Calculated properties

InN:Se (P6₃mc) with [Se] = 8.9×10²⁰ cm⁻³ (2.78% of N sites), periodic array of neutral dopants, at the undoped r2SCAN lattice, no spin-orbit coupling; HSE06 on r2SCAN geometries (remark: not checked against measurements); E_F − E_CBM: 1.577 eV
m-HfO₂(1̄11) surface with mixed hydroxylation, 2.3 bridging and 2.3 terminal OH per nm², reaction O-H* + Cu(hfac)(vtms) → O-Cu(vtms)* + Hhfac (first ligand exchange; vtms = vinyltrimethylsilane), 1.31 nm² cell; HSE06-D3(BJ)//r2SCAN+rVV10 (remark: r2SCAN+rVV10 missed its lab check on barriers; a higher saddle may lie on the way; a lower path may exist); energy of the transition state above the separated reactants: -0.15 eV; backward barrier from the adsorbed products: 0.02 eV
O2 adsorbed on Rh(211) precovered with 2.8 CH2CHCH2 per nm², 1.07 nm² cell; optB88-vdW//rev-vdW-DF2 (remark: the same calculation in rev-vdW-DF2 missed its lab check on clean surfaces); surface binding energy of the adsorbate, E_b (negative if bound): -2.00 eV
bare platinum (111) substrate, band of the Hf-Cl stretch of Cl bonded to Hf (2 modes per cell) at the reacting site after the step HfCl4 → HfCl3* + Cl*, 1.1 nm² cell; rev-vdW-DF2 (remark: not checked against measurements; the product may have lower forms); infrared band strength per cell for out-of-plane polarisation: 16 km/mol